Calculations on AuIrO$_2$ (space group P6$_3$/mmc) with N12 (remark: doubtful) yield a static dielectric constant κ of 13.3.
With r2SCAN+D3(BJ), we obtain for BaSrBiF (space group P4/nmm) (remark: doubtful) a static dielectric constant κ of 17.3.
With DFT (PBEsol), we obtain for KRbLaYTe$_4$ (space group P2/m) a static dielectric constant κ of 13.4.
Experimentally, MgTe (β, wurtzite, P63mc) has a static permittivity of 6.1. With DFT (PBEsol), we obtain for B8 MgTe a static dielectric constant κ of 19.1.
With r2SCAN+D3(BJ), we obtain for KGeO6I (space group P312) (+1.2% uniaxial strain along [1-100]) a static dielectric constant κ of 6.8.
Calculations on KAuO$_2$ (space group Cmcm) ((001) biaxial strain, ε = +1.5%) with DFT (PBEsol) yield a static dielectric constant κ of 6.7.
Calculations on CsAuZnSe$_2$ (space group Cmme) ([001], [100] shear strain component = +1.12%) with DFT (PBEsol) yield a static dielectric constant κ of 11.0.
With DFT (PBEsol), we obtain for Ca3MgSe4 (space group Imm2) a static dielectric constant κ of 9.3.